Calculated properties

With r2SCAN, we obtain for the neutral point defect V_Ca in KCaAu2As2 (No. 164) a total magnetic moment change ΔM upon vacancy formation of 0.00 μB. With HSE06, we obtain for KHgF3 (No. 62) a calculated band gap of 2.83 eV. Calculations on Hf4Sn2C3 (0001) (No. 164) with r2SCAN yield a surface energy per unit area of 0.53 J/m². Calculations on InGe3O3N3 (No. 162) with HSE06 yield a ΔE_f of -0.77 eV/atom. With HSE06, we obtain for Cs2Li2SeS (P-6m2) a magnetic moment per atom of 0.00 μ_B/atom. With r2SCAN+rVV10, we obtain for Cs2SiTe3 (C2/m) a bulk modulus of 12 GPa. With r2SCAN, we obtain for Li2CuN (No. 164) a magnetic moment per atom of 0.00 μ_B/atom. Calculations on Ni3CuAlSi3 (No. 146) with r2SCAN yield a volume of 11.7 Å3/atom. Calculations on W3SeF16 (No. 2) with r2SCAN yield an ε_∞ (r2SCAN) of 2.54. Calculations on Ba2GaVN4 (No. 36) with r2SCAN yield a calculated E_g^dir of 2.72 eV and a calculated E_gap with SO coupling of 2.70 eV. Calculations on the neutral point defect V_Sc in Sc3Hf6Co8 (No. 139) (Sc-rich) with r2SCAN yield an E_f of 2.39 eV. With r2SCAN, we obtain for Hf4TaC4N (No. 12) a bulk modulus of 272 GPa. Calculations on ordered Li2CdSnSe0.5S3.5 (100) (No. 1) with r2SCAN+rVV10 (remark: about 0.4 eV less on a face of like energy) yield a VBM depth below vacuum (semi-local functional) of 6.61 eV and a semilocal electron affinity χ = E_vac − E_C of 4.42 eV. Calculations on K2SbH (No. 107) with HSE06 yield a calculated band gap of 2.03 eV. Calculations on CsNi32Al22Te2 (No. 123) with r2SCAN yield a ΔE_f of -0.57 eV/atom. With r2SCAN, we obtain for Ba5Ge3 (001) (No. 130) (remark: perhaps lowered by a distortion) a surface energy per unit area of 0.54 J/m². Calculations on TlMgF3 (No. 194) with r2SCAN+rVV10 yield a magnetic moment per atom of 0.00 μ_B/atom. With r2SCAN, we obtain for Ta2ReCo (331) (No. 225) a surface energy per unit area of 3.08 J/m². Calculations on MgTiTeO6 (No. 163) with r2SCAN yield a ΔE_f of -2.28 eV/atom. With r2SCAN, we obtain for Ni2Sn (No. 194) a calculated band gap of 0.00 eV. Calculations on the point defect H_i in Zn2Be8PoTe9 (No. 1) with r2SCAN+rVV10, against HSE06's band edges yield an ionization energy of the deepest defect level, measured from the nearer band edge of 0.76 eV, a donor level below the CBM of 1.84 eV, an acceptor level above the VBM of 0.76 eV and a H⁺ interstitial formation energy at the valence band edge of 1.38 eV. Calculations on MgH2 (0001) (No. 164) with r2SCAN+rVV10 yield an ionisation energy of 6.87 eV. Calculations on FeRh6B3 (Cm) with r2SCAN yield a bulk modulus of 245 GPa. With r2SCAN, we obtain for MgCN2 (No. 166) a volume of 10.9 Å3/atom.